Computed values

1. a-InGaZnO₄ (low density, 5.24 g/cc), O atom (neighbours Ga at 1.91 Å (which has 3 O), Zn at 1.93 Å (4 O), Zn at 2.02 Å (3 O), Zn at 2.09 Å (4 O); 2.68 Å from the defect) at an O vacancy holding one H (charge -1; as H on metal; the missing O was bonded to 1 In, 1 Ga and 1 Zn; nearest metals In at 1.5 Å, Ga at 1.7 Å, Zn at 1.9 Å, Zn at 3.4 Å and Zn at 3.4 Å): LAK on r²SCAN geometries (remark: such values missed their lab check; a learned potential made the glass; metals trap two of the electrons, and in HSE06 such forms are almost never as stable as charge +1) ¹⁷O quadrupole coupling constant (C_Q) -2.84 MHz, η (EFG) 0.37